Simulation summary

According to r²SCAN, Li3Ta8Ir8Ga3Sn5 (R3m) has a shear modulus of 87 GPa and a Young's modulus of 227 GPa.